First-principles data

When site-exchange disorder in Ru2Si in No. 62 (S_LRO = 0.74, versus 1 for the ordered crystal and 0 for random site occupancy, static ions, orientational average) is calculated with r2SCAN + Kubo-Greenwood on PBEsol geometries (remark: not checked against measurements), the residual (zero-temperature) resistivity is 185 uOhm cm. We ran LDA + Kubo-Greenwood on PBEsol geometries on rhodium atoms randomly occupying aluminum lattice sites in AlRh in No. 221 (mean over directions with stationary atoms, defect-to-lattice-site ratio 2.8:100, or 6% of the aluminum positions) (remark: not checked against measurements) and found that its residual (zero-temperature) resistivity is 117 uOhm cm and its residual electrical resistivity normalized by defect concentration is 41 μΩ cm per % of sites. When chlorine atoms randomly occupying nitrogen lattice sites in NZr in No. 225 (mean over directions with stationary atoms, defect-to-lattice-site ratio 5.8:100, or 12% of the nitrogen positions) is calculated with PBEsol + Kubo-Greenwood (remark: not checked against measurements), the residual (zero-temperature) resistivity is 34.0 uOhm cm and the residual electrical resistivity normalized by defect concentration is 5.9 μΩ cm per % of sites. We ran LDA + Kubo-Greenwood on PBEsol geometries on titanium atoms randomly occupying silicon lattice sites in SiTi in No. 62 (mean over directions with stationary atoms, defect-to-lattice-site ratio 12.0:100, or 24% of the silicon positions) (remark: not checked against measurements; may be somewhat high, as the method gives the perfect crystal a resistivity too; the host has few or slow carriers, so it may be off severalfold; run without spin, though such a defect may be magnetic; the lattice partly rebuilt itself on relaxing; a cell changed shape, which a film might not allow) and found that its residual (zero-temperature) resistivity is 178 uOhm cm and its residual electrical resistivity normalized by defect concentration is 15 μΩ cm per % of sites. When silicon atoms randomly occupying titanium lattice sites in Ti in No. 194 (12.0 defects per 100 lattice sites, static lattice, directionally averaged) is calculated with PBEsol + Kubo-Greenwood (remark: not checked against measurements), the residual (zero-temperature) resistivity is 148 uOhm cm and the residual electrical resistivity normalized by defect concentration is 12 μΩ cm per % of sites. We ran r2SCAN + Kubo-Greenwood on PBEsol geometries on randomly placed Al atoms on Hf sites in HfAl in Cmcm (6.2 per 100 lattice sites, or 12% of the Hf sites, atoms at rest, averaged over directions) (remark: not checked against measurements) and found that its residual (zero-temperature) resistivity is 118 uOhm cm and its residual electrical resistivity normalized by defect concentration is 19 μΩ cm per % of sites. When randomly placed Al vacancies in Ni5Al3 in Cmmm (6.2 per 100 lattice sites, or 17% of the Al sites, atoms at rest, averaged over directions) is calculated with PBEsol + Kubo-Greenwood (remark: not checked against measurements; the extrapolation to zero broadening is over 20% unsure), the residual (zero-temperature) resistivity is 75.5 uOhm cm and the residual electrical resistivity normalized by defect concentration is 12 μΩ cm per % of sites. When randomly placed Si atoms on Rh sites in Rh in Fm-3m (5.8 per 100 lattice sites, atoms at rest, averaged over directions) is calculated with LDA + Kubo-Greenwood on PBEsol geometries (remark: not checked against measurements), the residual (zero-temperature) resistivity is 21.1 uOhm cm and the residual electrical resistivity normalized by defect concentration is 3.7 μΩ cm per % of sites. We ran r2SCAN + Kubo-Greenwood on PBEsol geometries on aluminum atoms randomly occupying ruthenium lattice sites in Ru in No. 194 (12.0 defects per 100 lattice sites, static lattice, directionally averaged) (remark: not checked against measurements) and found that its residual (zero-temperature) resistivity is 73.0 uOhm cm and its residual electrical resistivity normalized by defect concentration is 6.1 μΩ cm per % of sites. We ran LDA + Kubo-Greenwood on PBEsol geometries on silicon atoms randomly occupying platinum lattice sites in PtSi in No. 62 (mean over directions with stationary atoms, defect-to-lattice-site ratio 6.0:100, or 12% of the platinum positions) (remark: not checked against measurements; the perfect host distorts too; part may come from the host's own distortion; many defects may have changed form on relaxing) and found that its residual (zero-temperature) resistivity is 156 uOhm cm and its residual electrical resistivity normalized by defect concentration is 26 μΩ cm per % of sites. When amorphous solid Mo54Si36O10 (quenched from the melt, no thermal motion) is calculated with LDA + Kubo-Greenwood on PBEsol geometries (remark: the same calculation in r2SCAN missed its lab check on glasses; a learned potential made the glass), the residual electrical resistivity ρ_res is 187 uOhm cm. We ran LDA + Kubo-Greenwood on PBEsol geometries on chlorine atoms randomly occupying nitrogen lattice sites in NTa in No. 187 (mean over directions with stationary atoms, defect-to-lattice-site ratio 11.8:100, or 24% of the nitrogen positions) (remark: not checked against measurements; over 15% unsure, as the sampled cells differ; unreliable and perhaps mostly an artifact, as the method gives even the perfect crystal a sizable resistivity; the host has few or slow carriers, so it may be off severalfold; the lattice partly rebuilt itself on relaxing; a cell changed shape, which a film might not allow; not fully relaxed) and found that its residual (zero-temperature) resistivity is 214 uOhm cm and its residual electrical resistivity normalized by defect concentration is 18 μΩ cm per % of sites. We ran r2SCAN + Kubo-Greenwood on PBEsol geometries on randomly placed Mo atoms on Si sites in MoSi2 in I4/mmm (12.2 per 100 lattice sites, or 18% of the Si sites, atoms at rest, averaged over directions) (remark: not checked against measurements; the true value may be far higher, owing to localization; the host has few or slow carriers, so it may be off severalfold; run without spin, though such a defect may be magnetic; a cell changed shape, which a film might not allow) and found that its residual (zero-temperature) resistivity is 345 uOhm cm and its residual electrical resistivity normalized by defect concentration is 28 μΩ cm per % of sites. We ran r2SCAN + Kubo-Greenwood on PBEsol geometries on silicon atoms randomly occupying tantalum lattice sites in NTa2 in No. 164 (mean over directions with stationary atoms, defect-to-lattice-site ratio 3.0:100, or 5% of the tantalum positions) (remark: not checked against measurements; many defects may have changed form on relaxing) and found that its residual (zero-temperature) resistivity is 39.8 uOhm cm and its residual electrical resistivity normalized by defect concentration is 13 μΩ cm per % of sites. We ran r2SCAN + Kubo-Greenwood on PBEsol geometries on randomly placed interstitial C atoms in CoSi2 in Fm-3m (12.1 per 100 lattice sites, begun on the site that a DFT search chose, atoms at rest, averaged over directions) (remark: not checked against measurements; the interstitials may not be on their most stable site; another site could change it twofold or more; the lattice partly rebuilt itself on relaxing; some light atoms bonded to each other; not fully relaxed) and found that its residual (zero-temperature) resistivity is 150 uOhm cm and its residual electrical resistivity normalized by defect concentration is 12 μΩ cm per % of sites. When vacancies created by randomly removing Ru atoms in RuSi in No. 221 (mean over directions with stationary atoms, defect-to-lattice-site ratio 6.1:100, or 12% of the ruthenium positions) is calculated with r2SCAN + Kubo-Greenwood on PBEsol geometries (remark: not checked against measurements; over 15% unsure, as the sampled cells differ), the residual (zero-temperature) resistivity is 41.5 uOhm cm and the residual electrical resistivity normalized by defect concentration is 6.8 μΩ cm per % of sites. When randomly placed Cu vacancies in CuAl2 in I4/mcm (11.9 per 100 lattice sites, or 36% of the Cu sites, atoms at rest, averaged over directions) is calculated with r2SCAN + Kubo-Greenwood on PBEsol geometries (remark: not checked against measurements; a cell changed shape, which a film might not allow), the residual (zero-temperature) resistivity is 14.9 uOhm cm and the residual electrical resistivity normalized by defect concentration is 1.3 μΩ cm per % of sites. We ran PBEsol + Kubo-Greenwood on vacancies created by randomly removing Si atoms in Ni2Si in No. 62 (mean over directions with stationary atoms, defect-to-lattice-site ratio 3.1:100, or 9% of the silicon positions) (remark: not checked against measurements; the extrapolation to zero broadening is over 20% unsure) and found that its residual (zero-temperature) resistivity is 61.1 uOhm cm and its residual electrical resistivity normalized by defect concentration is 20 μΩ cm per % of sites. When silicon atoms randomly occupying tungsten lattice sites in Si2W in No. 139 (mean over directions with stationary atoms, defect-to-lattice-site ratio 3.2:100, or 10% of the tungsten positions) is calculated with LDA + Kubo-Greenwood on PBEsol geometries (remark: not checked against measurements; the host has few or slow carriers, so it may be off severalfold), the residual (zero-temperature) resistivity is 268 uOhm cm and the residual electrical resistivity normalized by defect concentration is 84 μΩ cm per % of sites. When vacancies created by randomly removing Os atoms in AlOs in No. 221 (mean over directions with stationary atoms, defect-to-lattice-site ratio 6.1:100, or 12% of the osmium positions) is calculated with r2SCAN + Kubo-Greenwood on PBEsol geometries (remark: not checked against measurements; spin-orbit coupling, which is left out, would probably raise it), the residual (zero-temperature) resistivity is 48.4 uOhm cm and the residual electrical resistivity normalized by defect concentration is 7.9 μΩ cm per % of sites. When antisite disorder in TiSi2 in Fddd (long-range order parameter 0.51, where 1 is ordered and 0 random, atoms at rest, averaged over directions) is calculated with LDA + Kubo-Greenwood on PBEsol geometries (remark: not checked against measurements; the lattice partly rebuilt itself on relaxing; a cell changed shape, which a film might not allow; not fully relaxed), the residual (zero-temperature) resistivity is 165 uOhm cm. When amorphous TaC (melt-quenched, atoms at rest) is calculated with LDA + Kubo-Greenwood on PBEsol geometries (remark: the same calculation in r2SCAN missed its lab check on glasses; some light atoms bonded to each other; a learned potential made the glass), the residual electrical resistivity ρ_res is 209 uOhm cm. When sulfur atoms randomly occupying nitrogen lattice sites in HfN in No. 225 (mean over directions with stationary atoms, defect-to-lattice-site ratio 2.9:100, or 6% of the nitrogen positions) is calculated with LDA + Kubo-Greenwood on PBEsol geometries (remark: not checked against measurements), the residual (zero-temperature) resistivity is 8.8 uOhm cm and the residual electrical resistivity normalized by defect concentration is 3.1 μΩ cm per % of sites. When randomly placed Ti vacancies in Al3Ti in I4/mmm (D022 structure, 3.1 per 100 lattice sites, or 12% of the Ti sites, atoms at rest, averaged over directions) is calculated with PBEsol + Kubo-Greenwood (remark: not checked against measurements), the residual (zero-temperature) resistivity is 109 uOhm cm and the residual electrical resistivity normalized by defect concentration is 35 μΩ cm per % of sites. We ran LDA + Kubo-Greenwood on PBEsol geometries on amorphous Ir35Si65 (melt-quenched, atoms at rest) (remark: the same calculation in r2SCAN missed its lab check on glasses; the true value may be far higher, owing to localization; such Si-rich glasses come out far too low; a learned potential made the glass) and found that its residual electrical resistivity ρ_res is 404 uOhm cm. We ran r2SCAN + Kubo-Greenwood on PBEsol geometries on O atoms dispersed at random in the lattice interstices of Cu in No. 225 (12.0 defects per 100 lattice sites, static lattice, directionally averaged) (remark: not checked against measurements) and found that its residual (zero-temperature) resistivity is 96.7 uOhm cm and its residual electrical resistivity normalized by defect concentration is 8.0 μΩ cm per % of sites. We ran r2SCAN + Kubo-Greenwood on PBEsol geometries on O atoms dispersed at random in the lattice interstices of W in No. 229 (3.0 defects per 100 lattice sites, static lattice, directionally averaged) (remark: not checked against measurements; spin-orbit coupling, which is left out, would probably raise it) and found that its residual (zero-temperature) resistivity is 24.1 uOhm cm and its residual electrical resistivity normalized by defect concentration is 8.0 μΩ cm per % of sites. We ran PBEsol + Kubo-Greenwood on O atoms dispersed at random in the lattice interstices of Mo in No. 229 (6.0 defects per 100 lattice sites, static lattice, directionally averaged) (remark: not checked against measurements; not fully relaxed) and found that its residual (zero-temperature) resistivity is 42.8 uOhm cm and its residual electrical resistivity normalized by defect concentration is 7.1 μΩ cm per % of sites. When aluminum atoms randomly occupying titanium lattice sites in NTi in No. 225 (mean over directions with stationary atoms, defect-to-lattice-site ratio 12.0:100, or 24% of the titanium positions) is calculated with PBEsol + Kubo-Greenwood (remark: not checked against measurements), the residual (zero-temperature) resistivity is 64.9 uOhm cm and the residual electrical resistivity normalized by defect concentration is 5.4 μΩ cm per % of sites. We ran PBEsol + Kubo-Greenwood on amorphous solid CaSi (quenched from the melt, no thermal motion) (remark: the same calculation in r2SCAN missed its lab check on glasses; the true value may be far higher, owing to localization; it may even be an insulator; a learned potential made the glass) and found that its residual electrical resistivity ρ_res is 908 uOhm cm. When vacancies created by randomly removing Si atoms in Si2Zr in No. 63 (mean over directions with stationary atoms, defect-to-lattice-site ratio 11.8:100, or 18% of the silicon positions) is calculated with PBEsol + Kubo-Greenwood (remark: not checked against measurements), the residual (zero-temperature) resistivity is 208 uOhm cm and the residual electrical resistivity normalized by defect concentration is 18 μΩ cm per % of sites. We ran r2SCAN + Kubo-Greenwood on PBEsol geometries on site-exchange disorder in Si2Ta in No. 180 (S_LRO = 0.90, versus 1 for the ordered crystal and 0 for random site occupancy, static ions, orientational average) (remark: not checked against measurements) and found that its residual (zero-temperature) resistivity is 140 uOhm cm.